Computed values

C2CoPu in Amm2, +2.25% (001) biaxial strain | DFT-LDA | calculated VBM–CBM gap 0.00 eV
BaPd in Pnma | AM05 | calculated VBM–CBM gap 0.00 eV
Ag2AlMgSc4 in R-3m, uniaxial strain ∥ [11-20]: +1.5% | GGA-PBEsol | calculated VBM–CBM gap 0.00 eV
tungstenite (tungsten(IV) sulfide) in P6_3/mmc, +3.6% shear deformation between [1-100] and [0001] | rVV10 | calculated VBM–CBM gap 0.94 eV [measured: unstrained WS2 (P63/mmc): band gap 1.4 eV (bulk, indirect)]